First-principles data

hexagonal GaN, nearest-neighbor Mn_Ga–Mg_Ga pair, charge 0, spin 3/2, about Cs symmetry, nucleus: Mn with 4 N at 1.81 to 1.94 Å, part of the defect and with the most spin; hybrid DFT (HSE06) (remark: transition-metal guests' couplings missed their lab check; the orbital term is left out, and may be large); ⁵⁵Mn A-tensor principal component (smallest in magnitude): -34.9 MHz; intermediate-magnitude principal value of the ⁵⁵Mn hyperfine tensor: -65.6 MHz; A(⁵⁵Mn) principal value of largest magnitude: -168 MHz; core-polarization (CP) term of the ⁵⁵Mn isotropic HFCC: -253 MHz